Task: estimate the r²SCAN result for NaPrO2 (space group I41/amd, No. 141).
Answer: root-mean-square displacement of sodium along the c axis at 298 K 0.222 angstrom, rms thermal displacement of Na atoms normal to the c axis at 298 K 0.095 angstrom, root-mean-square displacement of praseodymium along the c axis at 298 K 0.076 angstrom, rms thermal displacement of Pr atoms normal to the c axis at 298 K 0.071 angstrom, root-mean-square displacement of oxygen along the c axis at 298 K 0.099 angstrom and rms thermal displacement of O atoms normal to the c axis at 298 K 0.087 angstrom

Task: estimate the r²SCAN result for MnIn2Cr2S6 (space group C2/m, No. 12).
Answer: rms displacement u_rms of Mn along [100] at T = 298 K 0.108 angstrom, rms displacement of Mn along the b axis at 298 K 0.097 angstrom, root-mean-square displacement of manganese along the c axis at 298 K 0.099 angstrom, rms displacement u_rms of In along [100] at T = 298 K 0.099 angstrom, rms displacement of In along the b axis at 298 K 0.101 angstrom and root-mean-square displacement of indium along the c axis at 298 K 0.090 angstrom

Q: What does r2SCAN+rVV10 give for CuGa2AsTe2 (space group I-4m2)?
A: The root-mean-square displacement of copper along the c axis at 298 K is 0.120 angstrom, the rms thermal displacement of Cu atoms normal to the c axis at 298 K is 0.120 angstrom, the root-mean-square displacement of gallium along the c axis at 298 K is 0.102 angstrom, the rms thermal displacement of Ga atoms normal to the c axis at 298 K is 0.100 angstrom, the root-mean-square displacement of arsenic along the c axis at 298 K is 0.096 angstrom and the rms thermal displacement of As atoms normal to the c axis at 298 K is 0.091 angstrom.

Task: estimate the r²SCAN result for lanthanum(III) tungstate (La2W3O12) (space group C2/c, No. 15).
Answer: rms displacement u_rms of La along [100] at T = 298 K 0.080 angstrom, rms displacement of La along the b axis at 298 K 0.079 angstrom, root-mean-square displacement of lanthanum along the c axis at 298 K 0.082 angstrom, rms displacement u_rms of W along [100] at T = 298 K 0.081 angstrom, rms displacement of W along the b axis at 298 K 0.082 angstrom and root-mean-square displacement of tungsten along the c axis at 298 K 0.086 angstrom

Q: What does r²SCAN give for CaMg6ZnO8 (space group P4/mmm, No. 123)?
A: The root-mean-square displacement of calcium along the c axis at 298 K is 0.062 angstrom, the rms thermal displacement of Ca atoms normal to the c axis at 298 K is 0.054 angstrom, the root-mean-square displacement of magnesium along the c axis at 298 K is 0.067 angstrom, the rms thermal displacement of Mg atoms normal to the c axis at 298 K is 0.071 angstrom, the root-mean-square displacement of zinc along the c axis at 298 K is 0.057 angstrom and the rms thermal displacement of Zn atoms normal to the c axis at 298 K is 0.074 angstrom.

Task: estimate the r²SCAN result for MgCd2S3 (space group Imm2, No. 44).
Answer: rms displacement u_rms of S along [100] at T = 298 K 0.111 angstrom, rms displacement of S along the b axis at 298 K 0.112 angstrom and root-mean-square displacement of sulfur along the c axis at 298 K 0.113 angstrom

Task: estimate the r²SCAN result for NaInO2 (space group R-3m).
Answer: root-mean-square displacement of sodium along the c axis at 298 K 0.091 angstrom, rms thermal displacement of Na atoms normal to the c axis at 298 K 0.103 angstrom, root-mean-square displacement of indium along the c axis at 298 K 0.075 angstrom, rms thermal displacement of In atoms normal to the c axis at 298 K 0.059 angstrom, root-mean-square displacement of oxygen along the c axis at 298 K 0.079 angstrom and rms thermal displacement of O atoms normal to the c axis at 298 K 0.074 angstrom

Task: estimate the r²SCAN result for baghdadite (Ca3ZrSi2O9).
Answer: rms displacement u_rms of Ca along [100] at T = 298 K 0.082 angstrom, rms displacement of Ca along the b axis at 298 K 0.091 angstrom, root-mean-square displacement of calcium along the c axis at 298 K 0.082 angstrom, rms displacement u_rms of Zr along [100] at T = 298 K 0.062 angstrom, rms displacement of Zr along the b axis at 298 K 0.072 angstrom and root-mean-square displacement of zirconium along the c axis at 298 K 0.064 angstrom

Q: What does r²SCAN give for BaSiTeO6 (space group P312)?
A: The root-mean-square displacement of barium along the c axis at 298 K is 0.073 angstrom, the rms thermal displacement of Ba atoms normal to the c axis at 298 K is 0.096 angstrom, the root-mean-square displacement of silicon along the c axis at 298 K is 0.077 angstrom, the rms thermal displacement of Si atoms normal to the c axis at 298 K is 0.061 angstrom, the root-mean-square displacement of tellurium along the c axis at 298 K is 0.070 angstrom and the rms thermal displacement of Te atoms normal to the c axis at 298 K is 0.055 angstrom.

Task: estimate the r²SCAN result for Y3AgSiS7 (space group P63, No. 173).
Answer: root-mean-square displacement of silver along the c axis at 298 K 0.126 angstrom, rms thermal displacement of Ag atoms normal to the c axis at 298 K 0.096 angstrom, root-mean-square displacement of yttrium along the c axis at 298 K 0.092 angstrom, rms thermal displacement of Y atoms normal to the c axis at 298 K 0.090 angstrom, root-mean-square displacement of silicon along the c axis at 298 K 0.072 angstrom and rms thermal displacement of Si atoms normal to the c axis at 298 K 0.084 angstrom

Task: estimate the r²SCAN result for erbium niobate (ErNbO4) (space group C2/c, No. 15).
Answer: rms displacement u_rms of O along [100] at T = 298 K 0.082 angstrom, rms displacement of O along the b axis at 298 K 0.079 angstrom and root-mean-square displacement of oxygen along the c axis at 298 K 0.082 angstrom

Q: What does r²SCAN give for TlV5S8 (space group Cm, No. 8)?
A: The rms displacement u_rms of Tl along [100] at T = 298 K is 0.230 angstrom, the rms displacement of Tl along the b axis at 298 K is 0.152 angstrom, the root-mean-square displacement of thallium along the c axis at 298 K is 0.196 angstrom, the rms displacement u_rms of V along [100] at T = 298 K is 0.084 angstrom, the rms displacement of V along the b axis at 298 K is 0.079 angstrom and the root-mean-square displacement of vanadium along the c axis at 298 K is 0.082 angstrom.

Q: What does r2SCAN+rVV10 give for YAlTe2 (space group Pm, No. 6)?
A: The rms displacement u_rms of Te along [100] at T = 298 K is 0.085 angstrom, the rms displacement of Te along the b axis at 298 K is 0.089 angstrom and the root-mean-square displacement of tellurium along the c axis at 298 K is 0.087 angstrom.

Q: What does r²SCAN give for alpha-Na2MgPb?
A: The root-mean-square displacement of sodium along the c axis at 298 K is 0.157 angstrom, the rms thermal displacement of Na atoms normal to the c axis at 298 K is 0.172 angstrom, the root-mean-square displacement of magnesium along the c axis at 298 K is 0.186 angstrom, the rms thermal displacement of Mg atoms normal to the c axis at 298 K is 0.118 angstrom, the root-mean-square displacement of lead along the c axis at 298 K is 0.135 angstrom and the rms thermal displacement of Pb atoms normal to the c axis at 298 K is 0.105 angstrom.

Q: What does r²SCAN give for α-potassium hydrogen difluoride?
A: The root-mean-square displacement of potassium along the c axis at 298 K is 0.128 angstrom, the rms thermal displacement of K atoms normal to the c axis at 298 K is 0.140 angstrom, the root-mean-square displacement of hydrogen along the c axis at 298 K is 0.175 angstrom, the rms thermal displacement of H atoms normal to the c axis at 298 K is 0.163 angstrom, the root-mean-square displacement of fluorine along the c axis at 298 K is 0.176 angstrom and the rms thermal displacement of F atoms normal to the c axis at 298 K is 0.137 angstrom.

Task: estimate the r²SCAN result for rhodium diarsenide (RhAs2) (space group P21/c, No. 14).
Answer: rms displacement u_rms of Rh along [100] at T = 298 K 0.056 angstrom, rms displacement of Rh along the b axis at 298 K 0.054 angstrom, root-mean-square displacement of rhodium along the c axis at 298 K 0.055 angstrom, rms displacement u_rms of As along [100] at T = 298 K 0.063 angstrom, rms displacement of As along the b axis at 298 K 0.060 angstrom and root-mean-square displacement of arsenic along the c axis at 298 K 0.062 angstrom

Q: What does r²SCAN give for MgZn2WO6 (space group R3, No. 146)?
A: The root-mean-square displacement of magnesium along the c axis at 298 K is 0.080 angstrom, the rms thermal displacement of Mg atoms normal to the c axis at 298 K is 0.071 angstrom, the root-mean-square displacement of zinc along the c axis at 298 K is 0.144 angstrom, the rms thermal displacement of Zn atoms normal to the c axis at 298 K is 0.079 angstrom, the root-mean-square displacement of tungsten along the c axis at 298 K is 0.058 angstrom and the rms thermal displacement of W atoms normal to the c axis at 298 K is 0.061 angstrom.

Task: estimate the r²SCAN result for double perovskite La2MgIrO6.
Answer: rms displacement u_rms of Ir along [100] at T = 298 K 0.052 angstrom, rms displacement of Ir along the b axis at 298 K 0.055 angstrom, root-mean-square displacement of iridium along the c axis at 298 K 0.053 angstrom, rms displacement u_rms of O along [100] at T = 298 K 0.081 angstrom, rms displacement of O along the b axis at 298 K 0.087 angstrom and root-mean-square displacement of oxygen along the c axis at 298 K 0.085 angstrom

Q: What does r²SCAN give for Ba6Y2W3O18 (space group R-3m, No. 166)?
A: The root-mean-square displacement of oxygen along the c axis at 298 K is 0.101 angstrom and the rms thermal displacement of O atoms normal to the c axis at 298 K is 0.105 angstrom.

Q: What does r²SCAN give for KLi6BiO6 (space group R-3m, No. 166)?
A: The root-mean-square displacement of oxygen along the c axis at 298 K is 0.083 angstrom and the rms thermal displacement of O atoms normal to the c axis at 298 K is 0.086 angstrom.

Q: What does r2SCAN+rVV10 give for In2Te5(I) (space group Cc)?
A: The rms displacement u_rms of In along [100] at T = 298 K is 0.142 angstrom, the rms displacement of In along the b axis at 298 K is 0.183 angstrom, the root-mean-square displacement of indium along the c axis at 298 K is 0.164 angstrom, the rms displacement u_rms of Te along [100] at T = 298 K is 0.143 angstrom, the rms displacement of Te along the b axis at 298 K is 0.174 angstrom and the root-mean-square displacement of tellurium along the c axis at 298 K is 0.147 angstrom.

Q: What does r²SCAN give for CaIrO3-type sodium zinc fluoride?
A: The rms displacement u_rms of Na along [100] at T = 298 K is 0.106 angstrom, the rms displacement of Na along the b axis at 298 K is 0.113 angstrom, the root-mean-square displacement of sodium along the c axis at 298 K is 0.151 angstrom, the rms displacement u_rms of Zn along [100] at T = 298 K is 0.083 angstrom, the rms displacement of Zn along the b axis at 298 K is 0.095 angstrom and the root-mean-square displacement of zinc along the c axis at 298 K is 0.089 angstrom.

Q: What does r2SCAN+U give for γ-lithium iron(III) oxide?
A: The root-mean-square displacement of lithium along the c axis at 298 K is 0.191 angstrom, the rms thermal displacement of Li atoms normal to the c axis at 298 K is 0.093 angstrom, the root-mean-square displacement of iron along the c axis at 298 K is 0.067 angstrom, the rms thermal displacement of Fe atoms normal to the c axis at 298 K is 0.065 angstrom, the root-mean-square displacement of oxygen along the c axis at 298 K is 0.077 angstrom and the rms thermal displacement of O atoms normal to the c axis at 298 K is 0.069 angstrom.

Q: What does r²SCAN give for Sr2Ga2O5 (space group Pbca, No. 61)?
A: The rms displacement u_rms of O along [100] at T = 298 K is 0.094 angstrom, the rms displacement of O along the b axis at 298 K is 0.091 angstrom and the root-mean-square displacement of oxygen along the c axis at 298 K is 0.096 angstrom.

Task: estimate the r²SCAN result for CuGaTeS (space group Cc).
Answer: rms displacement u_rms of Cu along [100] at T = 298 K 0.122 angstrom, rms displacement of Cu along the b axis at 298 K 0.121 angstrom, root-mean-square displacement of copper along the c axis at 298 K 0.120 angstrom, rms displacement u_rms of Ga along [100] at T = 298 K 0.099 angstrom, rms displacement of Ga along the b axis at 298 K 0.098 angstrom and root-mean-square displacement of gallium along the c axis at 298 K 0.096 angstrom

Task: estimate the r²SCAN result for zinc disulfate (ZnS2O7) (space group P-1, No. 2).
Answer: rms displacement u_rms of Zn along [100] at T = 298 K 0.093 angstrom, rms displacement of Zn along the b axis at 298 K 0.101 angstrom, root-mean-square displacement of zinc along the c axis at 298 K 0.099 angstrom, rms displacement u_rms of S along [100] at T = 298 K 0.089 angstrom, rms displacement of S along the b axis at 298 K 0.094 angstrom and root-mean-square displacement of sulfur along the c axis at 298 K 0.095 angstrom

Q: What does r2SCAN+rVV10 give for MeCN (C2H3N) (space group Cmc21, No. 36)?
A: The rms displacement u_rms of N along [100] at T = 298 K is 0.216 angstrom, the rms displacement of N along the b axis at 298 K is 0.190 angstrom and the root-mean-square displacement of nitrogen along the c axis at 298 K is 0.195 angstrom.

Task: estimate the r2SCAN+rVV10 result for Hg3CdTe4 (space group Pmn21).
Answer: rms displacement u_rms of Hg along [100] at T = 298 K 0.220 angstrom, rms displacement of Hg along the b axis at 298 K 0.224 angstrom, root-mean-square displacement of mercury along the c axis at 298 K 0.224 angstrom, rms displacement u_rms of Cd along [100] at T = 298 K 0.177 angstrom, rms displacement of Cd along the b axis at 298 K 0.183 angstrom and root-mean-square displacement of cadmium along the c axis at 298 K 0.182 angstrom

Q: What does r2SCAN+rVV10 give for ordered BaSe0.25S0.75 (space group P2/m, No. 10)?
A: The rms displacement u_rms of S along [100] at T = 298 K is 0.114 angstrom, the rms displacement of S along the b axis at 298 K is 0.114 angstrom and the root-mean-square displacement of sulfur along the c axis at 298 K is 0.098 angstrom.

Q: What does r2SCAN+rVV10 give for BaSrMgSe3 (space group Pnma, No. 62)?
A: The rms displacement u_rms of Ba along [100] at T = 298 K is 0.103 angstrom, the rms displacement of Ba along the b axis at 298 K is 0.102 angstrom, the root-mean-square displacement of barium along the c axis at 298 K is 0.105 angstrom, the rms displacement u_rms of Sr along [100] at T = 298 K is 0.108 angstrom, the rms displacement of Sr along the b axis at 298 K is 0.101 angstrom and the root-mean-square displacement of strontium along the c axis at 298 K is 0.115 angstrom.

Q: What does r²SCAN give for NaBa3BiO6 (space group R-3c)?
A: The root-mean-square displacement of sodium along the c axis at 298 K is 0.090 angstrom, the rms thermal displacement of Na atoms normal to the c axis at 298 K is 0.122 angstrom, the root-mean-square displacement of barium along the c axis at 298 K is 0.085 angstrom, the rms thermal displacement of Ba atoms normal to the c axis at 298 K is 0.086 angstrom, the root-mean-square displacement of bismuth along the c axis at 298 K is 0.064 angstrom and the rms thermal displacement of Bi atoms normal to the c axis at 298 K is 0.065 angstrom.

Q: What does r2SCAN+rVV10 give for MnSnS3 (space group Pnma, No. 62)?
A: The rms displacement u_rms of Mn along [100] at T = 298 K is 0.129 angstrom, the rms displacement of Mn along the b axis at 298 K is 0.086 angstrom, the root-mean-square displacement of manganese along the c axis at 298 K is 0.096 angstrom, the rms displacement u_rms of Sn along [100] at T = 298 K is 0.164 angstrom, the rms displacement of Sn along the b axis at 298 K is 0.125 angstrom and the root-mean-square displacement of tin along the c axis at 298 K is 0.184 angstrom.